Simulation summary

With r2SCAN, we obtain for Ca<sub>2</sub>Fe<sub>3</sub>CoSi<sub>4</sub> (C222) (remark: doubtful) a volume of 15.6 Å³ per atom.